According to HSE06, a neutral O vacancy (site 2 of 2) in BaSrW2O8 (I-4m2) (36-atom cell) has a calculated widest gap in the density of states around E_F of 3.146 eV and a calculated occupied-unoccupied gap of 3.146 eV.

According to WC+SOC, chalcopyrite ZnSiAs2 has a calculated widest gap in the density of states around E_F of 0.981 eV and a calculated occupied-unoccupied gap of 0.981 eV. Experiment gives it a band gap of 1.7 eV (chalcopyrite, 298 K).

According to MACE-MPA-0 (machine-learned potential), neutral antisite zinc on the silver sublattice (ZnAg) (site 1 of 5) in tetragonal Ag12Zn3Ga (P4/mmm) (pure-element reservoirs, 32-atom supercell) has a ΔE_f of -0.04 eV.

At the LDA level, a (100) film of Sc5SbSe5 (about 12 Å thick (on the ordered crystal's own axes)) shows a work function φ of 4.08 eV.

According to PET-MAD-S 1.6 (machine-learned potential), rhombohedral Ti3Ru4Zn (R-3m) has a ΔH_f of -0.70 eV atom⁻¹.

According to PET-OMat-S (machine-learned potential), La2Pd2Si3Ge (Amm2) has an atomic volume of 20.2 A^3/atom.

According to PBEsol, tetragonal NbNi4P2 (P4_2/mnm) has a bulk modulus K of 238 GPa.

According to HSE06, orthorhombic Rb3Na6Sb2AsO12 (I222) has a calculated electronic band gap of 4.51 eV.

At the PBEsol level, a slab cut parallel to the (110) plane of MgHfZrAg (slab thickness of about 9 Å) shows a work function φ of 3.84 eV.

At the PBEsol level, a neutral native iridium interstitial (Ir_i) in tetragonal Sc2Ir5P2 (P4/mmm) (periodic cell with 36 atoms) shows a density of states within about 0.4 eV of the Fermi energy of 0.376 states/eV per atom.

At the PET-OMat-S (machine-learned potential) level, Al substituting for Zn in Cr4ZnC2P (P-6m2) (1 in 4) shows a ΔE_sub of -0.59 eV.

At the optB88-vdW level, rhombohedral PdRuF6 (R-3) shows a net spin moment of 0.21 μB per atom.